First-principles data

DFT-HSE06 run on CrPS3Te, Zn replacing Cr (ZnCr) in a sheet, sublattice concentration 1/6 finished: electron affinity χ = 5.96 eV